| formula | case | theory | remark | d(O–Si) [Å] | O–Sb(ads) bond length [Å] |
|---|---|---|---|---|---|
| α-cristobalite SiO2(101) with 4.9 single silanols per nm² | surface O atom (bonded to Si, and to Sb of the adsorbate; 0.4 Å below the adsorbate-free surface's top heavy atom) beside the adsorbed product of the step O-H* + Sb(NMe2)3 → O-Sb(NMe2)2* + HNMe2, coverage 0.61 per nm² | r2SCAN+rVV10 | the product may have lower forms | 1.61 | 1.97 |